- single Ru adatom on Mo(110) with 0.25 ML Ga substituted into the top layer: transition-state theory on PBEsol with r2SCAN+rVV10's prefactor (remark: not checked against measurements; the added element's arrangement is assumed; the prefactor is assumed, and may be tenfold off) site-exchange rate per path with a top-layer atom, 25 °C 0.024 s⁻¹, site-exchange rate per path with a top-layer atom, 100 °C 14 s⁻¹, site-exchange rate per path with a top-layer atom, 250 °C 21000 s⁻¹, site-exchange rate per path with a top-layer atom, 400 °C 1.2e+06 s⁻¹
- single Ru adatom on Co(0001) with 0.25 ML Ga substituted into the top layer: transition-state theory on RPBE (remark: not checked against measurements; the added element's arrangement is assumed; the prefactor is assumed, and may be tenfold off) site-exchange rate per path with a top-layer atom, 25 °C 1.1e-07 s⁻¹, site-exchange rate per path with a top-layer atom, 100 °C 0.00080 s⁻¹, site-exchange rate per path with a top-layer atom, 250 °C 19 s⁻¹, site-exchange rate per path with a top-layer atom, 400 °C 5100 s⁻¹
- Fe monomer on Fe(100): transition-state theory on r2SCAN+rVV10 (remark: this method missed its lab check on barriers; the prefactor is assumed, and may be tenfold off) site-exchange rate per path with a top-layer atom, 25 °C 2.9e-12 s⁻¹, site-exchange rate per path with a top-layer atom, 100 °C 2.9e-07 s⁻¹, site-exchange rate per path with a top-layer atom, 250 °C 0.15 s⁻¹, site-exchange rate per path with a top-layer atom, 400 °C 240 s⁻¹
- individual W ad-atom on W(110) whose topmost layer has one in four atoms replaced by Cu: transition-state theory on PBEsol with r2SCAN+rVV10's prefactor (remark: not checked against measurements; the added element's arrangement is assumed; the prefactor is assumed, and may be tenfold off) site-exchange rate per path with a top-layer atom, 25 °C 5.9e-06 s⁻¹, site-exchange rate per path with a top-layer atom, 100 °C 0.021 s⁻¹, site-exchange rate per path with a top-layer atom, 250 °C 230 s⁻¹, site-exchange rate per path with a top-layer atom, 400 °C 40000 s⁻¹
- single Mo adatom on Cu(100) with 0.25 ML Sb substituted into the top layer: transition-state theory on PBEsol (remark: not checked against measurements; the adatom is metastable, as it's lower once it enters or rearranges the surface; the added element's arrangement is assumed; the prefactor is assumed, and may be tenfold off; only a scale, as the barrier is under 3 kT) site-exchange rate per path with a top-layer atom, 25 °C 6e+12 s⁻¹, site-exchange rate per path with a top-layer atom, 100 °C 7.5e+12 s⁻¹, site-exchange rate per path with a top-layer atom, 250 °C 1.1e+13 s⁻¹, site-exchange rate per path with a top-layer atom, 400 °C 1.4e+13 s⁻¹
- individual Ir ad-atom on Ir(111) whose topmost layer has one in four atoms replaced by Sn: transition-state theory on r2SCAN+rVV10 (remark: not checked against measurements; the added element's arrangement is assumed; the prefactor is assumed, and may be tenfold off) site-exchange rate per path with a top-layer atom, 25 °C 40 s⁻¹, site-exchange rate per path with a top-layer atom, 100 °C 4900 s⁻¹, site-exchange rate per path with a top-layer atom, 250 °C 1.2e+06 s⁻¹, site-exchange rate per path with a top-layer atom, 400 °C 2.5e+07 s⁻¹
- W/Ru(10-10) (single adatom): transition-state theory on r2SCAN+rVV10 with PBEsol's prefactor (remark: this method missed its lab check on barriers; the slab's magnetism may be an artefact; the prefactor is assumed, and may be tenfold off) site-exchange rate per path with a top-layer atom, 25 °C 1.7e-14 s⁻¹, site-exchange rate per path with a top-layer atom, 100 °C 3.2e-09 s⁻¹, site-exchange rate per path with a top-layer atom, 250 °C 0.0033 s⁻¹, site-exchange rate per path with a top-layer atom, 400 °C 7.1 s⁻¹
- Ir/Rh(110) (single adatom): transition-state theory on PBEsol (remark: the same calculation in r2SCAN+rVV10 missed its lab check on barriers; functionals disagree on its spin; the prefactor is assumed, and may be tenfold off) site-exchange rate per path with a top-layer atom, 25 °C 0.062 s⁻¹, site-exchange rate per path with a top-layer atom, 100 °C 30 s⁻¹, site-exchange rate per path with a top-layer atom, 250 °C 33000 s⁻¹, site-exchange rate per path with a top-layer atom, 400 °C 1.6e+06 s⁻¹
- single adsorbed molybdenum atom on (0001)-oriented titanium strained 1.5% in biaxial tension: transition-state theory on RPBE with PBEsol's prefactor (remark: not checked against measurements; functionals disagree on its spin; the prefactor is assumed, and may be tenfold off) site-exchange rate per path with a top-layer atom, 25 °C 0.50 s⁻¹, site-exchange rate per path with a top-layer atom, 100 °C 170 s⁻¹, site-exchange rate per path with a top-layer atom, 250 °C 130000 s⁻¹, site-exchange rate per path with a top-layer atom, 400 °C 5.1e+06 s⁻¹
- a single Ru adatom on Ta(110) with Cu in a quarter of its top layer: transition-state theory on PBEsol with r2SCAN+rVV10's prefactor (remark: not checked against measurements; the added element's arrangement is assumed; the prefactor is assumed, and may be tenfold off) site-exchange rate per path with a top-layer atom, 25 °C 280 s⁻¹, site-exchange rate per path with a top-layer atom, 100 °C 30000 s⁻¹, site-exchange rate per path with a top-layer atom, 250 °C 6e+06 s⁻¹, site-exchange rate per path with a top-layer atom, 400 °C 1.1e+08 s⁻¹
- a single Ru adatom on Mg(0001): transition-state theory on RPBE with r2SCAN+rVV10's prefactor (remark: the same calculation in r2SCAN+rVV10 missed its lab check on barriers; the adatom is metastable, as it's lower once it enters or rearranges the surface; functionals disagree on its spin; the prefactor is assumed, and may be tenfold off; only a scale, as the barrier is under 3 kT) site-exchange rate per path with a top-layer atom, 250 °C 2.8e+11 s⁻¹, site-exchange rate per path with a top-layer atom, 400 °C 4.5e+11 s⁻¹
- a single Cu adatom on Al(110): transition-state theory on RPBE with r2SCAN+rVV10's prefactor (remark: the same calculation in r2SCAN+rVV10 missed its lab check on barriers; the adatom is metastable, as it's lower once it enters or rearranges the surface; the prefactor is assumed, and may be tenfold off) site-exchange rate per path with a top-layer atom, 25 °C 110000 s⁻¹, site-exchange rate per path with a top-layer atom, 100 °C 3.5e+06 s⁻¹, site-exchange rate per path with a top-layer atom, 250 °C 1.9e+08 s⁻¹, site-exchange rate per path with a top-layer atom, 400 °C 1.7e+09 s⁻¹